{"compound": "WC", "space_group": "P-6m2", "system": "substrate-free layer, 0.71 nm thick, parallel to the (0001) plane, 5 atomic layers, both faces W-terminated, with 6.8 H atoms/nm² adsorbed in an ordered layer on the top face, 300 K, current along [1-100]", "method": "r2SCAN", "remark": "not checked against measurements", "width-normalized ballistic conductance [G₀/nm]": 5.91, "ballistic conductance per unit cross-sectional area [×10¹⁵ S/m²]": 0.645, "ballistic G/A as a fraction of the bulk value": 2.44, "CRTA conductivity divided by the bulk value at identical τ": 1.87, "G_bal/G_bal,clean along the same crystal direction": 1.26}
{"compound": "polar orthorhombic HfO2 with Sn substituting for 6.25% of the cations", "system": "(001) film at -2% biaxial strain, one quasi-random Hf30Sn2O64 cell, uniform polarization reversal with oxygen crossing the cation planes, through Pbcm", "method": "LDA", "remark": "the same calculation in r2SCAN+rVV10 missed its lab check; real films switch at far lower fields", "forward-switching intrinsic E_c, from the steepest gradient of the energy–polarization path [MV/cm]": 22.6, "ideal coercive field from the steepest point of the switching energy profile, backward [MV/cm]": 22.2}
{"compound": "4H-SiC", "system": "pair made of germanium at the silicon position and beryllium at the silicon position (Ge(Si)–Be(Si)), 4H polytype, charge -1, spin 1/2, on the hexagonal site of Si and the hexagonal site of Si, about C1 symmetry, nucleus: C with 3 Si at 1.85 to 1.86 Å, with the most spin", "method": "r2SCAN on HSE06 geometries", "remark": "in a test radical the isotropic part was over 25% off the all-electron value", "A_iso(¹³C) [MHz]": 107, "dipolar part of the ¹³C hyperfine interaction, (A∥ − A_iso)/2 [MHz]": 50.0}
{"compound": "am-Ga2O3", "system": "Ga atom (bonded to 4 O at 1.82 to 1.88 Å) (the lower in coupling of 2 such), defect-free, quenched sample 6", "method": "r2SCAN", "remark": "such values missed their lab check; a learned potential made the glass; the sign means little, as η is near 1", "⁷¹Ga quadrupole coupling constant (C_Q) [MHz]": -11.4, "quadrupole asymmetry parameter η": 0.92}
{"compound": "Si2N2O", "system": "recoiling N atom, sinoite structure, axes c < b < a, bonded to 3 Si, 200-atom cell at 0 K, kicked along [-0.36 -1 0.1], 69° from pointing at a bonded neighbour, on a line that passes 0.2 Å from the O atom 4.1 Å ahead, one trajectory after a recoil of 17.2 eV", "method": "r2SCAN molecular dynamics", "distance of the primary knock-on atom (PKA) from its initial position at 2.92 fs [Å]": 0.44, "distance of the primary knock-on atom (PKA) from its initial position at 3.66 fs [Å]": 0.55, "distance of the primary knock-on atom (PKA) from its initial position at 5.15 fs [Å]": 0.76, "distance of the primary knock-on atom (PKA) from its initial position at 8.31 fs [Å]": 1.17, "distance of the primary knock-on atom (PKA) from its initial position at 11.83 fs [Å]": 1.56, "distance of the primary knock-on atom (PKA) from its initial position at 17.13 fs [Å]": 2.03}
{"compound": "wurtzite AlN", "system": "pair made of zinc at the aluminum position and silicon at the aluminum position (Zn(Al)–Si(Al)), charge +1, spin 1/2, about C1 symmetry, nucleus: Al with 4 N at 1.86 to 1.92 Å, 1.9 Å from the atom with the most spin", "method": "PBEsol on HSE06 geometries", "remark": "the isotropic part lacks core polarization", "isotropic hyperfine parameter a for ²⁷Al [MHz]": -16.3, "axial part b of the aluminum-27 hyperfine interaction (A∥ = A_iso + 2b) [MHz]": 0.77}
{"compound": "alpha-Al2O3", "space_group": "R-3c", "system": "pair made of an interstitial hydrogen atom and hafnium at the aluminum position (H(i)–Hf(Al)), net spin 1 μB at charge -1 and 0 μB at charge -2, in a metastable form at charge -1", "method": "HISS", "remark": "one vibration describes it poorly; such values missed their lab check", "S (q = -1, from the q = -2 geometry)": 42, "effective phonon energy ħΩ in charge state -1, along the -1/-2 configuration coordinate [meV]": 37, "S (q = -2, from the q = -1 geometry)": 43, "effective phonon energy ħΩ in charge state -2, along the -1/-2 configuration coordinate [meV]": 51, "photoluminescence linewidth at 0 K for recombination of a valence-band hole with the defect in charge state -2 [eV]": 0.63}
{"compound": "a-InGaO (In:Ga = 1:5)", "system": "O atom (bonded to 1 In and 2 Ga; 2.85 Å from the defect) at an O vacancy holding one H (charge -1; as H on metal; the missing O was bonded to 1 In and 2 Ga; nearest metals Ga at 1.4 Å, Ga at 1.6 Å, In at 2.4 Å, Ga at 2.9 Å and Ga at 3.4 Å)", "method": "LAK on r2SCAN geometries", "remark": "such values missed their lab check; a learned potential made the glass; metals trap two of the electrons, and in HSE06 such forms are almost never as stable as charge +1", "¹⁷O NMR quadrupolar coupling parameter C_Q [MHz]": 5.49}